Computed values

[r2SCAN] BaSrPt₂Sn₄ [Amm2]: elastic constant (C44) = 13.7 GPa, elastic constant (C55) = 16.3 GPa, elastic constant (C66) = 51.0 GPa
[r2SCAN] PuAgCd [P6̄m2]: plasma frequency = 3.15 eV, rms Fermi velocity = 2.84 ×10⁵ m/s, resistivity times mean free path = 16.5 ×10⁻¹⁶ Ω m², lowest plasma frequency = 2.68 eV, highest plasma frequency = 3.92 eV, resistivity times mean free path along best axis = 10.5 ×10⁻¹⁶ Ω m²
[r2SCAN+rVV10] C₁₃H₁₄N₂O₃ [P1̄]: distance to the next valence band = 0.01 eV
[r2SCAN] Mg₂Pd₂Zn [Immm]: plasma frequency = 6.68 eV, rms Fermi velocity = 9.53 ×10⁵ m/s, resistivity times mean free path = 11.5 ×10⁻¹⁶ Ω m², lowest plasma frequency = 5.24 eV, highest plasma frequency = 7.90 eV, resistivity times mean free path along best axis = 8.55 ×10⁻¹⁶ Ω m²